At the LDA on r2SCAN+rVV10 geometries level, a shorted capacitor of tetragonal (P42/nmc) ZrO2 (100) between N-ended TiN(111) electrodes (8 cation planes thick, clamped to the polar phase's lattice, pseudocubic indices, fourfold axis in the plane along the polar phase's long axis, rock-salt TiN strained to fit the film, abrupt single-domain model) (remark: not checked against measurements; an electrode reconstructed) shows an OOP electric field magnitude in the film of 0.0 MV/cm.